With RPBE//rev-vdW-DF2, we obtain for cyclo[C(CH2CH3)CH2CH2CH2CH2CH]* + * → cyclo[C(CH2CH3)CH2CH2CH2CHCH]* + H* over Mo(110) (remark: not checked against measurements) a ΔE_r (each adsorbed species calculated separately) of -0.34 eV. Calculations on an O atom (neighbours Ga at 1.86 Å (which has 4 O), Zn at 1.97 Å (4 O), In at 2.04 Å (5 O); 3.13 Å from the defect) at an O vacancy (charge 0; the missing O was bonded to 1 In and 2 Ga; nearest metals Ga at 1.5 Å, Ga at 1.6 Å, In at 2.3 Å, Zn at 3.1 Å and Ga at 3.4 Å) in amorphous InGaZnO_x (In/Ga/Zn molar ratio 1/1/2) with LAK on r2SCAN geometries (remark: such values missed their lab check; a learned potential made the glass) yield a ¹⁷O QCC (C_Q) of 5.21 MHz and a η_Q of 0.39.